Computed values

1. reconstructed bare β-Ga₂O₃(010) after substitution of Cl for O (5.1 O sites per nm², 2 Cl per site), 1.37 nm² cell: r²SCAN+rVV10 (remark: a rebuilt layer, which a real surface needn't reach) mean Bader charge (added Cl bonded to 1 Ga) -0.58 e, mean Cl-Ga bond length (added Cl bonded to 1 Ga) 2.148 Å
2. initially bare monoclinic HfO2(-111), after adsorbing 10.7 HCl per nm², 1.31 nm² cell: r²SCAN+rVV10 (remark: a rebuilt layer, which a real surface needn't reach) mean Bader charge (added Cl bonded to 1 Hf) -0.66 e, mean Cl-Hf bond length (added Cl bonded to 1 Hf) 2.456 Å
3. HCl-covered Si(100), 3.4 molecules/nm² adsorbed on the clean p(2×2) buckled-dimer reconstruction, 1.18 nm² cell: r²SCAN+rVV10 mean Bader charge (added H bonded to 1 Si) -0.65 e, mean H-Si bond length (added H bonded to 1 Si) 1.489 Å
4. (0001) face of β-Si₃N₄ (6.0 NH₂ + 6.0 NH per nm²) after adsorption of 5.3 HCl per nm², 1.50 nm² cell: r²SCAN+rVV10 mean Bader charge (added Cl held by hydrogen bonds alone) -0.77 e
5. initially clean, siloxane-terminated α-quartz SiO₂(0001) surface after adsorption of 2.8 HCl molecules per nm², 1.44 nm² cell: r²SCAN+rVV10 (remark: a rebuilt layer, which a real surface needn't reach) mean Bader charge (added H bonded to 1 O) 0.64 e, mean H-O bond length (added H bonded to 1 O) 0.972 Å
6. fluorinated wurtzite ZnO(0001) (5.6 bridging F/nm²) after substitution of 3.7 O/nm² by 2 F each, 1.08 nm² cell: r²SCAN+rVV10 (remark: the polar slab has an unscreened field) mean Bader charge (added F bonded to 4 Zn, with at least one of those over 0.6 Å above it) -0.79 e, mean F-Zn bond length (added F bonded to 4 Zn, with at least one of those over 0.6 Å above it) 2.189 Å